Task: estimate the r2SCAN result for AgCrZrS$_4$ (Cm).
Answer: formation energy per atom -1.16 eV per atom

Q: What does r2SCAN give for Ca$_3$Pt$_2$In$_2$ (Pbcm)?
A: The plasma frequency ω$_p$ is 2.30 eV, the √⟨v_F²⟩ is 3.82 ×10⁵ m/s, the product of resistivity and mean free path is 39.1 ×10⁻¹⁶ Ω m², the minimum plasma frequency is 1.58 eV, the largest principal value of ω$_p$ is 3.07 eV and the resistivity–mean free path product along the best axis is 24.1 ×10⁻¹⁶ Ω m².